{"compound": "oxygen interstitial close to the amorphous HfO2/amorphous In3GaZn2O8 interface", "system": "1.8 Å into the amorphous In3GaZn2O8 from interface 1, bonded to 1 Hf + 1 In + 1 O at charge +2, bonded to 2 Hf + 1 Zn at charge -2", "method": "DFT-r2SCAN", "remark": "one site in one model; one charge is only metastable; the glass itself may hold the carrier; its depth differs with its charge; the same calculation in HSE06 missed its lab check", "transition level above valence band of amorphous In3GaZn2O8 (+1/0) [eV]": -0.48}
{"compound": "an O vacancy near the interface of amorphous Al2O3 on amorphous In3GaZn2O8", "system": "0.1 Å into the amorphous In3GaZn2O8 from interface 1, at a site bonded to 1 Al + 1 Ga + 1 In", "method": "DFT-r2SCAN", "remark": "one site in one model; one charge is only metastable; the glass itself may hold the carrier; the same calculation in HSE06 missed its lab check", "transition level above valence band of amorphous In3GaZn2O8 (+1/0) [eV]": 1.62}